Calculated properties

Compound	Space group	Theory	Calculated minimum direct band gap [eV]
rhombohedral AuLi3S2	#155	DFT (LDA)	2.959